First-principles data

| compound | case | theory | remark | reaction energy (from the separated reactants to the product, at the best site found) [eV] |
|---|---|---|---|---|
| Ru(0001) clean surface | reaction SiMe3(NMe2) → SiMe3* + NMe2* (dissociative adsorption), 1.01 nm² simulation cell | rev-vdW-DF2//r2SCAN+rVV10 | not checked against measurements | -1.74 |